{"formula": "MgZnSiS4", "sg": "Imma", "xc": "BEEF-vdW", "formation energy [eV atom⁻¹]": -0.8}